Computed values

Compound  System  Theory  Remark  q(EF = E_VBM), GaN [e]  Stable charge state for the Fermi level at the GaN conduction band minimum [e]
an N vacancy with added 2 H near the interface of Al2O3 on GaN(0001)  4.1 Å into the GaN from interface 1, the Ga face, (0001), of GaN against Al2O3  HISS  one site in one model; shallow levels aren't counted  3  -1